{"compound": "TiN(111) ending in a complete oxygen layer at the would-be nitrogen sites, with every third O atom bonded to H", "system": "reaction Ru(cymene)(chd) → Ru(cymene)* + chd (with further changes of bonds; Ru(cymene)(chd) = (1,3-cyclohexadiene)(p-cymene)ruthenium), 0.93 nm² surface unit cell", "method": "RPBE//r2SCAN+rVV10", "remark": "not checked against measurements", "annealed-surface reaction energy, separated reactants to separated products [eV]": 1.78}
{"compound": "amorphous HfO2 with 6.7 OH/nm²", "system": "reaction Hf(NMe2)4 → HfC8H24N4(H)* (in which the surface's O-H bond parts, with what it took from the surface in brackets; Hf(NMe2)4 = tetrakis(dimethylamido)hafnium) at a full inhibitor layer of butyltrihydroxysilane (bound by Si(nBu)(OH)3 + OH* → SiC4H11O3* + H2O; 4.2 per nm²), less one molecule per cell,, 1.19 nm² surface unit cell", "method": "ωB97M-V//r2SCAN+rVV10", "remark": "not checked against measurements; one patch of a glass that a learned potential made; the reference layer relaxed to a lower form", "reaction energy from the separated reactants to the adsorbed products [eV]": -1.82}
{"compound": "W(110) (clean surface)", "system": "reaction [C4H9S]* + MoO2Br2 → Br* + [C4H9S]MoO2Br* at a full inhibitor layer of butanethiol (bound by BuSH → C4H9S* + ½ H2; 6.1 per nm²), less one molecule per cell,, 1.48 nm² surface unit cell", "method": "optB88-vdW//r2SCAN+rVV10", "remark": "not checked against measurements; the reference layer relaxed to a lower form", "reaction energy from the separated reactants to the adsorbed products [eV]": -3.36, "overall reaction energy, separated reactants to separated products [eV]": 0.69}
{"compound": "Ru(0001) (clean surface)", "system": "reaction HfCp2Me2 → C12H15Hf* + H* (by C-H scission; HfCp2Me2 = bis(cyclopentadienyl)dimethylhafnium) at a full inhibitor layer of bis(dimethylamino)dimethylsilane (bound by SiMe2(NMe2)2 → SiC6H17N2* + ½ H2; 1.9 per nm²), 1.57 nm² surface unit cell", "method": "optB88-vdW//r2SCAN+rVV10", "remark": "not checked against measurements; the inhibitors move aside, over an unknown barrier", "reaction energy from the separated reactants to the adsorbed products [eV]": 0.33}